Computed values

Within r2SCAN+rVV10, the reaction O-AlCl2* + H → O-AlCl* + HCl (ligand's removal by a hydrogen atom; following O-H* + AlCl3 → O-AlCl2* + HCl; the grafted Al is bonded to one O and one OH of the surface) on α-cristobalite SiO2(101) with 4.9 single silanols per nm² (1.63 nm² cell) (remark: not checked against measurements) is found to have an E<sub>a</sub> (relative to the adsorbed state) of 0.98 eV, a relative energy of the transition state (zero = separated reactants) of 0.88 eV, a reverse activation barrier measured from the adsorbed final state of 0.36 eV and an overall activation energy, largest rise from any state to a later one, with desorption included of 1.02 eV.

Within optB88-vdW//r2SCAN+rVV10, the reaction Si-H* + SiMe3(NMe2) → Si-SiMe3* + HNMe2 (SiMe3(NMe2) = (dimethylamino)trimethylsilane) on (110)-oriented silicon terminated with one hydrogen per topmost surface atom (surface cell area 1.25 nm²) (remark: r2SCAN+rVV10 missed its lab check on barriers; a higher saddle may lie on the way; the saddle covers only part of the step) is found to have an activation energy E<sub>a</sub> referenced to the adsorbed state of 1.65 eV and a ΔE<sub>TS</sub> (vs. separated reactants) of 1.05 eV.

The reaction BH3(g) → BH2* + H* (dissociative adsorption; BH2 goes to the Ge atom and H to the Si atom) at two bonded surface atoms (bare Si and bare Ge) on hydrogen-passivated silicon (110) surface outside the reaction site (1.25 nm² supercell) was studied in HSE06-D3(BJ)//r2SCAN+rVV10 with a CCSD(T) cluster correction (remark: r2SCAN+rVV10 missed its lab check on barriers), where its E<sub>a</sub> (relative to the adsorbed state) equals 0.01 eV, its relative energy of the transition state (zero = separated reactants) equals -1.44 eV and its reverse activation energy equals 0.44 eV.